Q: What does PBE+D3(BJ) give for rhombohedral Pt₃Se₄S₂ (R3) (-2% biaxial strain in the (0001) plane)?
A: The lattice parameter a is 6.292 angstrom, the lattice parameter c is 14.83 angstrom, the density ρ is 9.458 g/cm3, the mean nearest-neighbour distance is 2.448 angstrom, the shortest Pt–neighbor distance in the first coordination shell is 2.409 angstrom and the longest Pt bond length in the first coordination shell is 2.512 angstrom.

Q: What does DFT-PBEsol give for monoclinic Si₂CGe (Cm)?
A: The lattice parameter a is 12.79 angstrom, the b lattice parameter is 3.379 angstrom, the lattice parameter c is 8.607 angstrom, the density ρ is 3.920 g/cm3, the mean nearest-neighbour distance is 2.062 angstrom and the lattice parameter β (conventional cell) is 105.8 deg.

Task: estimate the DFT-PBE result for Nb8AsP7 (C2).
Answer: atomic volume 16.2 Å³ per atom

Task: estimate the r²SCAN+rVV10 result for rhombohedral Bi₅Sb₃ (R3m) (remark: without LO-TO splitting).
Answer: highest phonon wavenumber at q = 0 (without LO–TO splitting) 134 cm^-1

Task: estimate the DFT-PBEsol result for trigonal MgCdZn₂S₄ (P3m1) (+1.5% uniaxial strain along [0001]).
Answer: strain energy 1.400 meV/atom and uniaxial stress (+ tensile, − compressive) 1.415 GPa

Task: estimate the hybrid DFT (HSE06) result for hexagonal Na₆PBi (P6̄m2).
Answer: calculated E_g (direct) 0.276 eV

Task: estimate the RPBE+D3 result for trigonal SnSiC₂ (P3m1) (-1.5% biaxial strain in the (0001) plane).
Answer: strain energy 7.900 meV/atom and mean in-plane stress σ_∥ (positive = tensile) -6.338 GPa

Q: What does DFT-PBE give for RuCo3Si4 (R3) (+4.5% biaxial strain in the (10-10) plane)?
A: The density of states N(E) averaged over approximately E_F ± 0.2 eV is 0.470 states/eV per atom, the spin polarisation in the vicinity of the Fermi level is -51.88 % and the maximum spin magnetic moment on a single atom is 0.360 μ_B.

Task: estimate the DFT (r2SCAN) result for trigonal NbMo₂ (P3̄m1) (+2.4% biaxial strain in the (0001) plane).
Answer: calculated band gap E_g 0.00 eV

Q: What does DFT-PBE give for cubic TiGe (F4̄3m) (remark: without LO-TO splitting)?
A: The highest phonon wavenumber at q = 0 (without LO–TO splitting) is 243 cm^-1.

Q: What does DFT (LDA) give for monoclinic Zn₂SO₄ (P2/c)?
A: The conduction-band effective mass is 0.39 m0.

Task: estimate the PET-OMat-S (machine-learned potential) result for trigonal NbWMo (P3m1) (-1% biaxial strain in the (0001) plane).
Answer: strain energy 3.078 meV/atom and mean in-plane stress σ_∥ (positive = tensile) -2.998 GPa